{"formula": "Mg5InAl2", "sg": "I4/mcm", "xc": "r²SCAN", "imaginary part of the interband dielectric function at 0.5 eV": 167, "imaginary part of the interband dielectric function at 0.75 eV": 105, "imaginary part of the interband dielectric function at 1 eV": 72, "imaginary part of the interband dielectric function at 1.25 eV": 48, "imaginary part of the interband dielectric function at 1.5 eV": 35, "imaginary part of the interband dielectric function at 2 eV": 19}
{"formula": "Ca2Os2I", "sg": "P63/mmc", "xc": "r²SCAN+rVV10", "imaginary part of the interband dielectric function at 3 eV": 5.1, "imaginary part of the interband dielectric function at 5 eV": 7.9}
{"formula": "Ag₇Zn₂InSb₂", "sg": "Cmmm, No. 65", "xc": "r²SCAN", "imaginary part of the interband dielectric function at 0.5 eV": 115, "imaginary part of the interband dielectric function at 0.75 eV": 77, "imaginary part of the interband dielectric function at 1 eV": 43, "imaginary part of the interband dielectric function at 1.25 eV": 36, "imaginary part of the interband dielectric function at 1.5 eV": 29, "imaginary part of the interband dielectric function at 2 eV": 21}
{"formula": "Zn₅Ga₈Al", "sg": "I4̄, No. 82", "xc": "r²SCAN", "imaginary part of the interband dielectric function at 0.5 eV": 146, "imaginary part of the interband dielectric function at 0.75 eV": 117, "imaginary part of the interband dielectric function at 1 eV": 112, "imaginary part of the interband dielectric function at 1.25 eV": 97, "imaginary part of the interband dielectric function at 1.5 eV": 78, "imaginary part of the interband dielectric function at 2 eV": 41}